First-principles data

Within HSE06, GeHg2P4Si (space group I-4) is found to have a calculated band gap of 1.43 eV.